{"formula": "Li2TaNbO6", "sg": "R3", "xc": "MACE-MPA-0 (machine-learned potential)", "mixing energy relative to LiNbO3 and LiTaO3 in the R3c structure [meV atom⁻¹]": -5.428}